{"compound": "Ti₂CoIr₉", "space_group": "#123", "method": "r²SCAN", "electrons per atom (filled shells, Ti 3d)": 2.8, "band centre from the Fermi level (filled shells, Ti 3d) [eV]": -2.74, "electrons per atom (filled shells, Co 3d)": 7.6, "band centre from the Fermi level (filled shells, Co 3d) [eV]": -2.95, "electrons per atom (filled shells, Ir 5d)": 7.9, "band centre from the Fermi level (filled shells, Ir 5d) [eV]": -3.45}
{"compound": "PF5", "space_group": "P63/mmc", "method": "r2SCAN+rVV10", "electrons per atom (filled shells, P 3p)": 0.8, "band centre from the valence band top (filled shells, P 3p) [eV]": -5.14, "electrons per atom (filled shells, F 2p)": 5.5, "band centre from the valence band top (filled shells, F 2p) [eV]": -2.46}
{"compound": "Mg₃GaN", "space_group": "#221", "method": "r²SCAN", "electrons per atom (filled shells, Ga 4s)": 1.7, "band centre from the Fermi level (filled shells, Ga 4s) [eV]": -6.30, "electrons per atom (filled shells, Ga 4p)": 3.3, "band centre from the Fermi level (filled shells, Ga 4p) [eV]": -2.04, "electrons per atom (filled shells, N 2p)": 5.0, "band centre from the Fermi level (filled shells, N 2p) [eV]": -3.57}
{"compound": "CaCo5P3", "space_group": "Cmcm", "method": "r²SCAN", "electrons per atom (filled shells, Co 3d)": 7.9, "band centre from the Fermi level (filled shells, Co 3d) [eV]": -2.27, "electrons per atom (filled shells, P 3p)": 3.9, "band centre from the Fermi level (filled shells, P 3p) [eV]": -5.18}